Simulation summary

| crystal | symmetry | case | functional | remark | result |
|---|---|---|---|---|---|
| α-quartz SiO<sub>2</sub> | - | copper replacing silicon, charge 0, spin 3/2, about C2 symmetry, nucleus: O with 1 Si at 1.63 Å and 1 Cu at 1.78 Å, 1.78 Å from the atom with the most spin, mean of 2 alike | HSE06 | - | a<sub>iso</sub>(¹⁷O) -19.6 MHz; ¹⁷O anisotropic hfi parameter (A∥ − a)/2 -15.6 MHz; ¹⁷O nuclear quadrupole coupling e²Qq/h -6.63 MHz; EFG asymmetry parameter η 0.77; site spin magnetisation (Voronoi-cell integration) 0.412 electrons; PAW-sphere s spin population of the atom 0.010 electrons |
| monoclinic HfO<sub>2</sub> | P2<sub>1</sub>/c | tin replacing hafnium, charge -1, spin 1/2, about C1 symmetry, nucleus: O with 2 Hf at 2.02 to 2.10 Å and 1 Sn at 2.09 Å, 2.09 Å from the atom with the most spin | DD-PBE0 on HSE06 geometries | this charge is never the stable one | a<sub>iso</sub>(¹⁷O) -76.6 MHz; ¹⁷O anisotropic hfi parameter (A∥ − a)/2 -10.1 MHz; ¹⁷O nuclear quadrupole coupling e²Qq/h -2.67 MHz; site spin magnetisation (Voronoi-cell integration) 0.068 electrons |